DFT results

* the gas-phase dissociation SnMe3(SiMe3) → SnMe3 + SiMe3: PBE0-D3(BJ)//ωB97X-D3(BJ) (remark: not checked against measurements) D_0 2.86 eV
* the gas-phase dissociation ScCl3(CO) → ScCl2(CO) + Cl: B2GP-PLYP-D3(BJ)//ωB97X-D3(BJ) (remark: not checked against measurements) D_0 4.93 eV
* reaction CF3CH=CF2(g) → CF3CCF2(g) + H(g), parent molecule: 1,1,3,3,3-pentafluoropropene: r2SCAN-D4//ωB97X-D3(BJ) (remark: not checked against measurements) D_0 4.82 eV
* gas-phase dissociation Zr(NH2)(NMe2) → Zr(NMe2) + NH2: r2SCAN-D4//ωB97X-D3(BJ) (remark: not checked against measurements; a ground state's spin is unsure) D_0 4.31 eV
* gas-phase dissociation nPr → C2H5 + CH2, parent molecule: propyl radical: r2SCAN-D4//ωB97X-D3(BJ) (remark: not checked against measurements) D_0 3.93 eV
* gas-phase dissociation HfCl2(NMe2) → HfCl2 + NMe2: ωB97M-V//ωB97X-D3(BJ) (remark: not checked against measurements) D_0 3.94 eV
* CHFClI → CHFCl + I (gas phase): ωB97M-V//ωB97X-D3(BJ) (remark: not checked against measurements) D_0 2.01 eV
* SiClBrI → SiBrI + Cl (gas phase): PBE0-D3(BJ)//ωB97X-D3(BJ) (remark: not checked against measurements) D_0 3.05 eV
* gas-phase dissociation SbH2(tBu) → SbH(tBu) + H: B2GP-PLYP-D3(BJ)//ωB97X-D3(BJ) (remark: not checked against measurements) D_0 2.73 eV
* gas-phase dissociation Htriaz → (CH3)2CHNHNNC(CH3)2 + H, parent molecule: 1,3-diisopropyltriazene: r2SCAN-D4//ωB97X-D3(BJ) (remark: not checked against measurements) D_0 3.02 eV
* SnH(NH2)2 → Sn(NH2)2 + H (gas phase): CCSD(T)//ωB97X-D3(BJ) (remark: not checked against measurements) D_0 1.01 eV
* SnH2I2 → SnH2I + I (gas phase): r2SCAN-D4//ωB97X-D3(BJ) (remark: not checked against measurements) D_0 2.58 eV
* gas-phase dissociation InCl2(NMe3) → InCl2 + NMe3: B2GP-PLYP-D3(BJ)//ωB97X-D3(BJ) (remark: not checked against measurements) D_0 1.20 eV
* the gas-phase dissociation BCl(NMe3) → B(NMe3) + Cl: PBE0-D3(BJ)//ωB97X-D3(BJ) (remark: not checked against measurements) D_0 4.79 eV
* Al(NCO)3 → Al(NCO)2 + NCO (gas phase): PBE0-D3(BJ)//ωB97X-D3(BJ) (remark: not checked against measurements) D_0 5.17 eV
* gas-phase dissociation GeMe2Et → GeMeEt + CH3: PBE0-D3(BJ)//ωB97X-D3(BJ) (remark: not checked against measurements) D_0 2.13 eV
* the gas-phase dissociation MoOFCl → MoFCl + O: B2GP-PLYP-D3(BJ)//ωB97X-D3(BJ) (remark: not checked against measurements) D_0 6.93 eV
* PtBr(CO)2 → PtBr(CO) + CO (gas phase): r2SCAN-D4//ωB97X-D3(BJ) (remark: not checked against measurements) D_0 1.48 eV
* SiH(CF3) → Si(CF3) + H (gas phase): PBE0-D3(BJ)//ωB97X-D3(BJ) (remark: not checked against measurements) D_0 3.10 eV
* gas-phase dissociation GaH2(OMe) → GaH(OMe) + H: r2SCAN-D4//ωB97X-D3(BJ) (remark: not checked against measurements) D_0 3.23 eV
* AlCl2(OH) → AlCl(OH) + Cl (gas phase): B2GP-PLYP-D3(BJ)//ωB97X-D3(BJ) (remark: not checked against measurements) D_0 4.96 eV
* ZnCl2(PH3) → ZnCl2 + PH3 (gas phase): CCSD(T)//ωB97X-D3(BJ) (remark: not checked against measurements) D_0 0.39 eV
* gas-phase dissociation Mg(EtCp)2 → Mg(EtCp) + EtCp: PBE0-D3(BJ)//ωB97X-D3(BJ) (remark: not checked against measurements) D_0 3.29 eV
* Co(CO)(NO)(PH3) → Co(CO)(PH3) + NO (gas phase): ωB97M-V//ωB97X-D3(BJ) (remark: not checked against measurements; the double hybrid and the other functionals disagree; spin-contaminated) D_0 1.66 eV
* the gas-phase dissociation CCl3Br → CCl2Br + Cl: B2GP-PLYP-D3(BJ)//ωB97X-D3(BJ) (remark: not checked against measurements) D_0 2.81 eV
* gas-phase dissociation IrMe(CO)2 → IrMe(CO) + CO: PBE0-D3(BJ)//ωB97X-D3(BJ) (remark: not checked against measurements) D_0 2.19 eV
* the gas-phase dissociation Zn(iBu) → Zn + iBu: B2GP-PLYP-D3(BJ)//ωB97X-D3(BJ) (remark: not checked against measurements) D_0 0.53 eV
* the gas-phase dissociation SiBr(NMe2)3 → Si(NMe2)3 + Br: ωB97M-V//ωB97X-D3(BJ) (remark: not checked against measurements) D_0 4.41 eV
* gas-phase dissociation CuCl(CNMe) → Cu(CNMe) + Cl, CNMe: methyl isocyanide: CCSD(T)//ωB97X-D3(BJ) (remark: not checked against measurements) D_0 5.34 eV
* (CH2SiH3)2 → SiH3CH2CH2 + SiH3 (gas phase), parent molecule: 1,4-disilabutane: ωB97M-V//ωB97X-D3(BJ) (remark: not checked against measurements) D_0 3.54 eV
* Ni(C2H4)(CO)3 → Ni(C2H4)(CO)2 + CO (gas phase): r2SCAN-D4//ωB97X-D3(BJ) (remark: not checked against measurements) D_0 0.95 eV
* gas-phase dissociation InCl2(dmp) → InCl2 + dmp, dmp: 3-dimethylaminopropyl: r2SCAN-D4//ωB97X-D3(BJ) (remark: not checked against measurements) D_0 3.24 eV